DFT results

HSE06-D3//r2SCAN+rVV10 run on Al(NMe2)3 adsorbed on α-quartz SiO2(0001) with 9.7 geminal silanols per nm², coverage 0.70 per nm², reacted: AlC6H20N3 (with H2 from the surface, on O) (remark: the same calculation in r2SCAN+rVV10 missed its lab check; counts from the monomer, though the vapour can be largely dimers; other products may be lower) finished: reactive adsorption energy from the gas (negative if exothermic) = -2.45 eV